Calculated properties

With DFT-HSE06, we obtain for interstitial H in amorphous In-Si-Zn oxide (In:Si:Zn = 3:1:2) (mean over sites, Fermi level at the conduction band minimum, against ½H2) (remark: a learned potential made the glass; not checked against measurements) a defect formation energy E^f[X^q] for q = +1 of -0.68 eV and an E_form at charge -1 (only hydride sites included at charge -1) of 0.95 eV.
With r2SCAN+rVV10, we obtain for the band of the bend of OH bonded to Ga and In (the lower in wavenumber of 2 such; one mode per cell) at the reacting site after the step O-H* + Si(OEt)4 → O-Si(OEt)3* + EtOH on amorphous InGaZnO4 with 6.9 OH per nm² (1.2 nm² cell) (remark: one small patch, and a learned potential made the glass; the product may have lower forms; less sure, as it couples to atoms that were held) a contribution of the assigned motion to the band of 75 %.
With DFT-r2SCAN, we obtain for an O atom (bonded to 3 Ga; 2.59 Å from the defect) at an O vacancy holding one H (charge -1; as H on metal; the missing O was bonded to 1 In and 2 Ga; nearest metals Ga at 1.7 Å, In at 1.9 Å, Ga at 2.1 Å, Ga at 3.1 Å and Ga at 3.6 Å) in amorphous In-Ga-O with In:Ga = 1:5 (remark: not checked against measurements; a learned potential made the glass; metals trap two of the electrons, and in HSE06 such forms are almost never as stable as charge +1; without the cell's charged background, about 0.2 eV higher per unit of positive charge; with the core hole its sign may differ) an initial-state O 1s core-level shift (CLS) from the mean O binding energy in the defect-free film of 0.34 eV and an initial-state chemical shift of the O 1s XPS binding energy from the same atom's defect-free value of 0.14 eV.
With r2SCAN with HSE06 band edges, we obtain for ruthenium at the aluminum position in cubic Ga3AlP4 (space group P-43m) (ordered phase of the alloy) (remark: a charge may not be stable) a minimum stable charge q_min of -2 e.
With RPBE, we obtain for V_Ta migration along the (10-13) twin boundary of WC-structure TaN (remark: not checked against measurements) a migration barrier Em, [1-210] direction of 2.13 eV, a migration barrier Em, [30-3-2] direction of 3.03 eV, a lowest-direction migration energy relative to bulk of 0.41 eV and a migration barrier in the easiest direction minus the bulk's, plus the segregation energy of -0.64 eV.
With optB88-vdW//rev-vdW-DF2, we obtain for NH2 on RuAl(110) with mixed Al/Ru termination (1.01 nm² surface supercell) (remark: not checked against measurements; lies above a mixture of thinner and denser layers in rev-vdW-DF2) an integral formation energy per adsorbate at 12.8 nm⁻², NH3(g)/H2(g) references of -0.18 eV.
Calculations on the ligand transfer F* + Si(CH3)3(NMe2) → NMe2* + SiF(CH3)3, which hands NMe2 to a top In atom (originally bonded to 3 O and 3 F) on fluorinated bixbyite In2O3(111), F areal density 3.4 × 10¹⁴ cm⁻² (surface unit cell of 1.78 nm²) with HSE06-D3(BJ)//r2SCAN+rVV10 (remark: r2SCAN+rVV10 missed its lab check on barriers; a higher saddle may lie on the way; the barrier may be largely the molecule's release from another site; the reagent may bind far more strongly at the surface's O) yield a reaction barrier with respect to the adsorbed reactant of 1.76 eV.
Calculations on gaseous InCl2(OMe) (name: dichloro(methoxo)indium) with G0W0@ωB97X-D3(BJ)//ωB97X-D3(BJ) (remark: not checked against measurements) yield a binding energy of the occupied level numbered 14 from the HOMO, degenerate sets counted once of 26.4 eV, a binding energy of the occupied level numbered 15 from the HOMO, degenerate sets counted once of 26.5 eV and a binding energy of the occupied level numbered 16 from the HOMO, degenerate sets counted once of 30.6 eV.
With r2SCAN-D4/SMD//B3LYP-D4 with 12 explicit outer waters, we obtain for the aqueous [TiCl(OH)3(H2O)2]⁰/⁻ redox couple (remark: the method's mean absolute error on like measurements is 0.30 V) a standard electrode potential vs SHE of -0.83 V.
Calculations on initially bare Si(100), with buckled dimers (p(2×2)), after adsorbing 1.7 S per nm² (1.18 nm² cell) with rev-vdW-DF2//r2SCAN+rVV10 (remark: r2SCAN+rVV10 missed its lab check on level shifts) yield a change in the vacuum level from the unmodified surface, with potentials aligned deep in the slab of 0.14 eV.
With r2SCAN+rVV10, we obtain for the band of the Hf-N stretch of N bonded to two C and Hf (mixed with the rock of CH3 bonded to N; symmetric N-C stretch of CH3 bonded to N; one mode per cell) at the reacting site after the step O-H* + HfCp(NMe2)3 → O-Hf(NMe2)3* + CpH on hydroxylated α-cristobalite SiO2(101) (single silanols, 4.9 OH/nm²) (1.6 nm² supercell) (remark: the product may have lower forms) a mean bond length ⟨r⟩ of the stretching bonds of 2.023 Å, a k∥ (Cartesian, interatomic, along the bond) of 18.2 eV/Å² and a contribution of the assigned motion to the band of 44 %.
With ωB97M-V/SMD//B3LYP-D4, we obtain for the second transition state in the aqueous oxidation of the Si-C bond of Si(OH)F2-CH3 (a cluster model of a low-k organosilicate) by HO2⁻ (3 further explicit waters, etchant at 1 mol/L, multistep oxidation; at this point: C-O forms, Si-C breaks and O-O breaks) (remark: probably too high, as this functional overestimates saddles with a long O-O bond) a Wiberg bond order (WBO) of the silicon–carbon bond to the leaving group of 0.42, an IAO partial charge of the central Si of 1.92 e and an IAO charge q(C) of the leaving atom of -0.75 e.